AlB2-type hafnium diboride, +3% uniaxial deformation along [0001] / DFT (r2SCAN) / calculated band gap 0.00 eV [experiment: unstrained HfB2 (P6/mmm): band gap = 0 eV (a metal, no gap)]